First-principles data

Cs₂Ba₈Pt₃Au₇ in No. 38 by PBE => crystal binding energy relative to isolated atoms 3.39 eV per atom, D(EF) 0.54 per eV per atom
BaLa₃Ga₅Al in No. 38 by r2SCAN => crystal binding energy relative to isolated atoms 3.82 eV per atom, D(EF) 0.514 per eV per atom
Ti₂ON₂ in No. 45 by r2SCAN => crystal binding energy relative to isolated atoms 6.50 eV per atom